DFT results

compound & space group & case & theory & remark & result & observed \\
\hline
Au$_4$RbCs$_5$I$_2$ & C2/m & - & DFT-HSE06 & - & highest Gamma-point phonon wavenumber of the calculated cell 75.57 cm-1; mixing energy relative to Cs$_3$Au$_2$I and Rb$_3$Au$_2$I in the Immm structure 0.934 meV/atom & - \\
Pt$_2$ZrCa & P4/mmm & - & SevenNet-l3i5 (machine-learned potential) & - & elastic constant C$_{44}$ 29.01 GPa; ν$_{VRH}$ 0.356; longitudinal wave speed c$_L$ in a polycrystal 3.733 km/s; polycrystalline transverse sound velocity 1.763 km/s; Debye temperature Θ$_D$ from the average sound velocity 215.3 K & - \\
Mg2TiSe4 & Fd-3m & at 1.5 GPa & DFT-HSE06 & - & calculated E$_g$ (direct) 2.335 eV & - \\
Ag$_2$BaSiSe$_4$ & I-42m & - & AM05 & - & volume 25.7 Å³ per atom & - \\
Al$_4$AuRu$_3$ & Pmmm & - & DFT-r2SCAN & - & resistivity ρ at 300 K 4.2 uOhm cm & - \\
moganite (silica) & - & - & DFT-HSE06 & - & calculated E$_g$ 7.61 eV & SiO2 (phase not stated): band gap = 9.0 eV (indirect) \\
titanium tin carbide (Ti$_2$SnC) & R3m & at the lattice parameters of Ti$_2$GaC & DFT-r2SCAN & - & DOS within ~0.2 eV of E$_F$ 0.374 states/eV per atom; mean Fermi velocity ⟨v$_F$⟩ 5.188 10⁵ m/s & - \\
BaZrAsPO8 & Cm & - & DSH & - & calculated E$_g$ 8.25 eV & - \\
MgHgSe$_2$ & Pmc2$_1$ & - & DFT-PBEsol & without LO-TO splitting & highest-frequency Γ mode without LO–TO splitting 278 cm-1 & - \\
Te$_3$Se$_5$O$_{18}$ & R3 & - & MACE-MPA-0+D3(BJ) (machine-learned potential) & - & volume 13.7 Å³ per atom & - \\
NbTl$_2$FrSe$_2$S$_2$ & Fmm2 & - & mBEEF & - & ΔH$_f$ -0.91 eV/atom & - \\
ZnGeSb & P-3m1 & - & DFT-PBEsol & - & c-axis resistivity–mean free path product 66.94 10⁻¹⁶ Ω m² & - \\
Al$_3$PAs$_2$ & I-4m2 & - & PBEsol+D3(BJ) & doubtful & CBM effective mass 0.31 m_e & - \\
In$_2$AlP$_2$Bi & P-3m1 & - & r2SCAN+rVV10 & - & DOS within ~0.2 eV of E$_F$ 0.332 states/eV per atom & - \\
vanadium disulfide (VS$_2$) & R-3m & - & DFT (LDA) & not the ground state; doubtful & DOS within ~0.2 eV of E$_F$ 0.783 states/eV per atom; mean Fermi velocity ⟨v$_F$⟩ 2.847 10⁵ m/s & - \\
TiAl5 & C2/m & - & optB86b-vdW & - & volume 16.3 Å³ per atom & - \\